According to rev-vdW-DF2, the reaction CH3C(C)(CH2)NH2* → CH3C(CH2)NH2* + C* on Pt(111) has a C-C distance in the transition state (breaking bond) of 2.11 Å, a magnitude of the transition state's imaginary frequency (rigid slab) of 401 cm-1, a net Bader charge on the adsorbate in the transition state of 0.14 e and a zero-point correction to the forward barrier of -0.07 eV.